First-principles data

Mo, r2SCAN-relaxed structure | LAK + Boltzmann transport with a constant mean free path (remark: the same calculation in r2SCAN missed its lab check; the mean Hall coefficient's sign depends on the scattering that is assumed) | ordinary low-field Hall coefficient RH at 295 K (negative for electrons) -0.045 ×10⁻¹⁰ m³/C
C11b PdZr2 | PBEsol + Boltzmann transport with electron-phonon scattering (remark: the same calculation in r2SCAN missed its lab check on Hall coefficients for a constant mean free path) | ordinary RH at 295 K (H ∥ a, low-field limit, negative if electron-like) 2.69 ×10⁻¹⁰ m³/C | ordinary weak-field Hall coefficient at 295 K with the field along the c axis (negative for electron-like carriers) -2.85 ×10⁻¹⁰ m³/C | directionally averaged low-field Hall coefficient R0 at T = 295 K 0.841 ×10⁻¹⁰ m³/C | phonon-limited Hall mobility at 295 K from direction-averaged transport coefficients 4.2 cm² V⁻¹ s⁻¹
Ca-Cu-Bi compound CaCuBi [P63/mmc], r2SCAN-relaxed structure | r2SCAN + Boltzmann transport with a constant relaxation time (remark: this method missed its lab check on Hall coefficients for a constant mean free path; without dispersion, so weakly bound layers or chains may lie too far apart; its Fermi surface is small, so slight doping could change this greatly; it has a gap, or nearly one, in some functional, so may be no metal; the mean Hall coefficient's sign depends on the scattering that is assumed; so anisotropic that a polycrystal's value can lie far from the mean) | ordinary RH at 295 K (H ∥ a, low-field limit, negative if electron-like) 814 ×10⁻¹⁰ m³/C | ordinary weak-field Hall coefficient at 295 K with the field along the c axis (negative for electron-like carriers) 2700 ×10⁻¹⁰ m³/C | directionally averaged low-field Hall coefficient R0 at T = 295 K 1440 ×10⁻¹⁰ m³/C
rock-salt HfN [Fm-3m], r2SCAN-relaxed structure | HSE06 + Boltzmann transport with a constant mean free path (remark: the same calculation in r2SCAN missed its lab check) | ordinary low-field Hall coefficient RH at 295 K (negative for electrons) -1.18 ×10⁻¹⁰ m³/C
La2RhIn8 [P4/mmm], r2SCAN structure | HSE06 + Boltzmann transport with a constant relaxation time (remark: the same calculation in r2SCAN missed its lab check on Hall coefficients for a constant mean free path; so anisotropic that a polycrystal's value can lie far from the mean) | ordinary RH at 295 K (H ∥ a, low-field limit, negative if electron-like) -2.47 ×10⁻¹⁰ m³/C | ordinary weak-field Hall coefficient at 295 K with the field along the c axis (negative for electron-like carriers) -4.64 ×10⁻¹⁰ m³/C | directionally averaged low-field Hall coefficient R0 at T = 295 K -3.19 ×10⁻¹⁰ m³/C
lanthanum platinum silicide LaPtSi2 [Cmcm], r²SCAN meta-GGA geometry, axes labelled b, a, c from longest to shortest | r2SCAN + Boltzmann transport with a constant mean free path (remark: this method missed its lab check; so anisotropic that a polycrystal's value can lie far from the mean) | ordinary RH at 295 K (H ∥ a, low-field limit, negative if electron-like) 4.57 ×10⁻¹⁰ m³/C | ordinary Hall effect (OHE) coefficient in a weak b-axis magnetic field at 295 K (negative for electrons) 2.06 ×10⁻¹⁰ m³/C | ordinary weak-field Hall coefficient at 295 K with the field along the c axis (negative for electron-like carriers) 3.71 ×10⁻¹⁰ m³/C | directionally averaged low-field Hall coefficient R0 at T = 295 K 3.45 ×10⁻¹⁰ m³/C
Ca-Hg compound Ca2Hg [Pnma], structure optimized with r2SCAN, axes chosen so that c > a > b | r2SCAN + Boltzmann transport with a constant relaxation time (remark: this method missed its lab check on Hall coefficients for a constant mean free path; so anisotropic that a polycrystal's value can lie far from the mean) | ordinary RH at 295 K (H ∥ a, low-field limit, negative if electron-like) -7.70 ×10⁻¹⁰ m³/C | ordinary Hall effect (OHE) coefficient in a weak b-axis magnetic field at 295 K (negative for electrons) -12.2 ×10⁻¹⁰ m³/C | ordinary weak-field Hall coefficient at 295 K with the field along the c axis (negative for electron-like carriers) -6.82 ×10⁻¹⁰ m³/C | directionally averaged low-field Hall coefficient R0 at T = 295 K -8.89 ×10⁻¹⁰ m³/C
Zr3Rh5 [Cmcm], r2SCAN structure, axes b < c < a | r2SCAN + Boltzmann transport with a constant relaxation time (remark: this method missed its lab check on Hall coefficients for a constant mean free path; a component's sign depends on the scattering that is assumed) | ordinary RH at 295 K (H ∥ a, low-field limit, negative if electron-like) 3.63 ×10⁻¹⁰ m³/C | ordinary Hall effect (OHE) coefficient in a weak b-axis magnetic field at 295 K (negative for electrons) 2.31 ×10⁻¹⁰ m³/C | ordinary weak-field Hall coefficient at 295 K with the field along the c axis (negative for electron-like carriers) 3.06 ×10⁻¹⁰ m³/C | directionally averaged low-field Hall coefficient R0 at T = 295 K 3.00 ×10⁻¹⁰ m³/C
niobium ruthenium boride NbRuB [Pmma], r2SCAN-optimized geometry with lattice parameters b < c < a | r2SCAN + Boltzmann transport with a constant relaxation time (remark: this method missed its lab check on Hall coefficients for a constant mean free path; a component's sign depends on the scattering that is assumed; so anisotropic that a polycrystal's value can lie far from the mean) | ordinary RH at 295 K (H ∥ a, low-field limit, negative if electron-like) 1.36 ×10⁻¹⁰ m³/C | ordinary Hall effect (OHE) coefficient in a weak b-axis magnetic field at 295 K (negative for electrons) -9.85 ×10⁻¹⁰ m³/C | ordinary weak-field Hall coefficient at 295 K with the field along the c axis (negative for electron-like carriers) -2.32 ×10⁻¹⁰ m³/C | directionally averaged low-field Hall coefficient R0 at T = 295 K -3.60 ×10⁻¹⁰ m³/C
Li-Pt compound Li2Pt [P6/mmm], r2SCAN-relaxed structure | r2SCAN + Boltzmann transport with a constant relaxation time (remark: this method missed its lab check on Hall coefficients for a constant mean free path; the lattice has imaginary phonons at 295 K in one or more functionals; a component's sign depends on the scattering that is assumed; so anisotropic that a polycrystal's value can lie far from the mean) | ordinary RH at 295 K (H ∥ a, low-field limit, negative if electron-like) -1.23 ×10⁻¹⁰ m³/C | ordinary weak-field Hall coefficient at 295 K with the field along the c axis (negative for electron-like carriers) 0.510 ×10⁻¹⁰ m³/C | directionally averaged low-field Hall coefficient R0 at T = 295 K -0.652 ×10⁻¹⁰ m³/C
Ni2LaB2C [I4/mmm], r2SCAN-relaxed structure | r2SCAN + Boltzmann transport with a constant relaxation time (remark: this method missed its lab check on Hall coefficients for a constant mean free path; a component's sign depends on the scattering that is assumed) | ordinary RH at 295 K (H ∥ a, low-field limit, negative if electron-like) -0.965 ×10⁻¹⁰ m³/C | ordinary weak-field Hall coefficient at 295 K with the field along the c axis (negative for electron-like carriers) -0.342 ×10⁻¹⁰ m³/C | directionally averaged low-field Hall coefficient R0 at T = 295 K -0.757 ×10⁻¹⁰ m³/C
lanthanum thallium carbide La3TlC [Pm-3m], r2SCAN-relaxed structure | HSE06 + Boltzmann transport with a constant relaxation time (remark: the same calculation in r2SCAN missed its lab check on Hall coefficients for a constant mean free path) | ordinary low-field Hall coefficient RH at 295 K (negative for electrons) 17.7 ×10⁻¹⁰ m³/C